First-principles data

At the ωB97M-V//ωB97X-D3(BJ) level, gaseous Mo(CH3CH(CH3)O)(N(CH3)2)3 shows a ground-state spin multiplicity of 1.

At the ωB97M-V//ωB97X-D3(BJ) level, gaseous CoF(iPr-amd)⁺ (cation of: (N,N'-diisopropylacetamidinato)fluorocobalt) (remark: a ground state's spin is unsure) shows a ground-state spin multiplicity of 5.

At the ωB97M-V//ωB97X-D3(BJ) level, gaseous Mo(CO)5(PMe3)⁻ (in loosely held pieces, anion of: pentacarbonyl(trimethylphosphine)molybdenum) shows a ground-state spin multiplicity of 2.

At the ωB97M-V//ωB97X-D3(BJ) level, gaseous Co(SiCl3)Cl (remark: a ground state's spin is unsure) shows a ground-state spin multiplicity of 4.

At the ωB97M-V//ωB97X-D3(BJ) level, gaseous RuO(HCOO)F3 shows a ground-state spin multiplicity of 1.

At the ωB97M-V//ωB97X-D3(BJ) level, gaseous RhO(acac)(cod) (acac: acetylacetonate, cod: 1,5-cyclooctadiene) shows a ground-state spin multiplicity of 3.

According to ωB97M-V//ωB97X-D3(BJ), gaseous W(OH)2Cl3 has a ground-state spin multiplicity of 2.